When rhombohedral ordered ZnS<sub>0.5</sub>Te<sub>0.5</sub> (R3m, No. 160) ((0001) plane strained biaxially by +1.6%) is calculated with PBE+D3, the electron effective mass m* is 0.11 m_e.

When spinel Y2CdS4 (Fd-3m) is calculated with r²SCAN+D3(BJ)-ATM, the electron effective mass m* is 0.26 m_e.

We ran GGA-PBE on Ruddlesden–Popper Sn<sub>2</sub>Ba<sub>3</sub>O<sub>7</sub> and found that its electron effective mass m* is 0.34 m_e.

When hexagonal ordered In<sub>0.5</sub>Ga<sub>0.5</sub>S (P-6m2, No. 187) (ε = -2.25% along [1-100], all other strain components zero) is calculated with vdW-DF-cx, the electron effective mass m* is 0.17 m_e.